Computed values

Nb4CTe5 (space group C2/m) was studied in DFT-r2SCAN, where its wavelength at the reflectance minimum equals 480 nm and its reflectivity at the dip wavelength equals 41 %.
Ca6Sn2NSe (space group Fm-3m, No. 225) was studied in r²SCAN+rVV10, where its wavelength at the reflectance minimum equals 480 nm and its reflectivity at the dip wavelength equals 30 %.
TaNb5 (space group Cmmm, No. 65) was studied in DFT-r2SCAN, where its wavelength at the reflectance minimum equals 600 nm and its reflectivity at the dip wavelength equals 50 %.
Within DFT-r2SCAN, YHf2P3 (space group Immm, No. 71) is found to have a wavelength at the reflectance minimum of 610 nm and a reflectivity at the dip wavelength of 29 %.
Within DFT-r2SCAN, SrNbIr2Al (space group I-4m2, No. 119) is found to have a wavelength at the reflectance minimum of 720 nm and a reflectivity at the dip wavelength of 42 %.
Within DFT-r2SCAN, Rb2PaO4 (space group I4/mmm) is found to have a wavelength at the reflectance minimum of 470 nm and a reflectivity at the dip wavelength of 10 %.
ScRuPtAl (space group Pmmm, No. 47) was studied in DFT-r2SCAN, where its wavelength at the reflectance minimum equals 420 nm and its reflectivity at the dip wavelength equals 41 %.
Co3Cu2Al8 (space group Cmmm) was studied in DFT-r2SCAN, where its wavelength at the reflectance minimum equals 490 nm and its reflectivity at the dip wavelength equals 42 %.
Within DFT-r2SCAN, FeCo5 (space group Cmmm, No. 65) is found to have a wavelength at the reflectance minimum of 440 nm and a reflectivity at the dip wavelength of 55 %.
TiNi2Pd (space group P4/mmm, No. 123) was studied in DFT-r2SCAN, where its wavelength at the reflectance minimum equals 600 nm and its reflectivity at the dip wavelength equals 64 %.
SrNbIr (space group P4/nmm, No. 129) was studied in DFT-r2SCAN, where its wavelength at the reflectance minimum equals 520 nm and its reflectivity at the dip wavelength equals 33 %.
Cu8Ge2Si (space group Immm, No. 71) was studied in DFT-r2SCAN, where its wavelength at the reflectance minimum equals 570 nm and its reflectivity at the dip wavelength equals 44 %.
Ba2PtAgN (space group P4/mmm, No. 123) was studied in r²SCAN+rVV10, where its wavelength at the reflectance minimum equals 560 nm and its reflectivity at the dip wavelength equals 34 %.
Within r²SCAN+rVV10, ScHf3Te8 (space group R-3m, No. 166) is found to have a wavelength at the reflectance minimum of 400 nm and a reflectivity at the dip wavelength of 21 %.
Within DFT-r2SCAN, CaPd6Sb4 (space group P-6m2, No. 187) is found to have a wavelength at the reflectance minimum of 450 nm and a reflectivity at the dip wavelength of 35 %.
Within DFT-r2SCAN, MgTiRhZn (space group F-43m, No. 216) is found to have a wavelength at the reflectance minimum of 390 nm and a reflectivity at the dip wavelength of 43 %.
Within DFT-r2SCAN, ZrSiSb2 (space group Pm, No. 6) is found to have a wavelength at the reflectance minimum of 480 nm and a reflectivity at the dip wavelength of 53 %.
Within DFT-r2SCAN, Ti4Ga3 (space group P63/m, No. 176) is found to have a wavelength at the reflectance minimum of 620 nm and a reflectivity at the dip wavelength of 51 %.
Within DFT-r2SCAN, Hf6Rh5Zn (space group Immm, No. 71) is found to have a wavelength at the reflectance minimum of 480 nm and a reflectivity at the dip wavelength of 34 %.
ScCoSi2 (space group Immm, No. 71) was studied in DFT-r2SCAN, where its wavelength at the reflectance minimum equals 570 nm and its reflectivity at the dip wavelength equals 43 %.
Sc3Rh4Sb (space group R-3m, No. 166) was studied in DFT-r2SCAN, where its wavelength at the reflectance minimum equals 420 nm and its reflectivity at the dip wavelength equals 34 %.
Within DFT-r2SCAN, Ca2Ni4InAs3 (space group P-4m2, No. 115) is found to have a wavelength at the reflectance minimum of 420 nm and a reflectivity at the dip wavelength of 31 %.
Within DFT-r2SCAN, TiCuSn (space group P63/mmc) is found to have a wavelength at the reflectance minimum of 530 nm and a reflectivity at the dip wavelength of 41 %.
Within DFT-r2SCAN, Sr2AgSn3 (space group Cm, No. 8) is found to have a wavelength at the reflectance minimum of 600 nm and a reflectivity at the dip wavelength of 53 %.